1. Sn2V5Hf (space group P-4m2): PET-OMat-S (machine-learned potential) ΔEf 0.0 eV atom⁻¹
2. PtAu2Zn (space group I-4m2): r²SCAN+rVV10 ΔEf -0.2 eV atom⁻¹
3. Sn3Cu2 (space group P-3m1): rMS-RPBEl (remark: doubtful: it includes the strain energy of another functional's geometry) ΔEf 0.1 eV atom⁻¹
4. SnInAgO4 (space group I-4): r2SCAN ΔEf -1.2 eV atom⁻¹